First-principles data

At the r2SCAN meta-GGA level, a Ga atom (bonded to 5 O at 1.87 to 2.18 Å) in amorphous In-Ga-O with In:Ga = 1:5 (pristine structure from quench run 4) (remark: such values missed their lab check; a learned potential made the glass) shows a ⁷¹Ga quadrupolar coupling constant C_Q of -18.3 MHz and a quadrupole asymmetry parameter η of 0.48.